PrNiGa [#62] was studied in r2SCAN meta-GGA, where its plasma frequency ωp equals 2.8 eV, its ⟨v_F²⟩^(1/2) equals 0.31 ×10⁶ m/s, its logarithmic average phonon frequency ω_log equals 11 meV, its λ-weighted rms phonon frequency √⟨ω²⟩ equals 13 meV, its electron-phonon coupling constant λ times mean square phonon energy equals 99 meV² and its phonon energy at 50% of the integrated e-ph coupling strength λ equals 11 meV.
MgPt5P [#123] was studied in PBEsol + SOC, where its plasma frequency ωp equals 3.8 eV, its ⟨v_F²⟩^(1/2) equals 0.44 ×10⁶ m/s, its total density of states at EF (spin up + spin down) equals 0.45 per eV per atom, its Eliashberg coupling constant λ equals 0.25, its λtr equals 0.26 and its phonon energy ħω where cumulative λtr(ω) reaches λtr/2 equals 12 meV.
Within r2SCAN meta-GGA, Y2HfN3 [#71] is found to have a ħω_p,a of 5.3 eV, a ħω_p,b of 5.5 eV and a plasma energy along the c axis of 5.1 eV.
HfRh4Zn2Al [#123] was studied in PBEsol + SOC, where its plasma frequency ωp equals 3.9 eV, its ⟨v_F²⟩^(1/2) equals 0.57 ×10⁶ m/s, its logarithmic average phonon frequency ω_log equals 17 meV, its λ-weighted rms phonon frequency √⟨ω²⟩ equals 20 meV, its electron-phonon coupling constant λ times mean square phonon energy equals 44 meV² and its phonon energy at 50% of the integrated e-ph coupling strength λ equals 17 meV.